Calculated properties

With r2SCAN, we obtain for substitutional Sn on the Sb site (Sn_{Sb}) in a sheet of ScGe₂SbSe₅ (1-in-4 replacement) (remark: doubtful) a work function of 6.55 eV.
With r2SCAN, we obtain for the (100) surface of InAl2Sb3 in Imm2 (6.7 Å film) an ionization potential of 5.04 eV.
Calculations on K₂Na₃Cl₅ in I4/mmm with PBEsol yield an elastic constant C33 of 49.50 GPa, an elastic constant C44 of 8.53 GPa, a Poisson's ratio (Hill average) of 0.264, a longitudinal speed of sound in a polycrystal of 4.216 km/s, a transverse speed of sound in a polycrystal of 2.388 km/s and an elastic Debye temperature of 267.8 K.
With PBE, we obtain for LiCo3Fe3Si2Ge2 in R3m a formation energy of -0.29 eV/atom.